Simulation summary

Formula & Space group & Method & Remark & net magnetization [Bohr magnetons per atom] \\
\hline
Sc5SiS4 & I4/m & r2SCAN & - & 0.00 \\
orthorhombic Co5Eu & Cmcm & r2SCAN & - & 0.28 \\
monoclinic Hf2Au3LiO6 & C2/m & r2SCAN & - & 0.00 \\
dehydroxylated pyrophyllite (Al2Si4O11) & P-1 & r²SCAN+U+rVV10 & - & 0.00 \\
cubic Ir6Sr4O19 & I23 & r2SCAN & - & 0.00 \\
BiScSe & P4/nmm & r²SCAN+rVV10 & - & 0.00 \\
Ba4Lu3HO7Br2 & I4mm & HSEsol & - & 0.00 \\
VFe6Si6 & Immm & r2SCAN & the magnetic order is undecided & 0.00 \\
Ni2BiSb & P-6m2 & r2SCAN & - & 0.00 \\
hexagonal Nb4YS8 & P6_3/mmc & r2SCAN & the magnetic order is undecided & 0.04 \\
Sr2CuScO3Se & P4/nmm & r2SCAN & - & 0.00 \\
tetragonal AlInAg2Te4 & I-4 & r²SCAN+rVV10 & - & 0.00 \\
monoclinic H2TeO4 & P2_1/c & r²SCAN+rVV10 & - & 0.00 \\
hexagonal Pa7Cu3O19 & P6_3/m & r2SCAN & - & 0.00 \\
In2Te2Se & Cc & r²SCAN+rVV10 & - & 0.00 \\
tetragonal Os4ThK2Si2P2 & I4/mmm & r2SCAN & - & 0.00 \\
tetragonal Ni12TaGe3 & P4/mmm & PBEsol & - & 0.00 \\
orthorhombic La2GeO4S & Pbcm & HSE06 & - & 0.00 \\
Li2UW2O10 & P-1 & r2SCAN & - & 0.00 \\
triclinic Nb3Sc11O24 & P1 & r2SCAN & - & 0.00 \\
ZnAl2SnP4 & I-42m & r2SCAN & - & 0.00 \\
LiCaAlN2 & P-1 & r2SCAN & - & 0.00 \\
cubic Co4NaAs12 & Im-3 & r2SCAN & - & 0.05 \\
orthorhombic CuKGeS3 & P222_1 & r2SCAN & - & 0.00 \\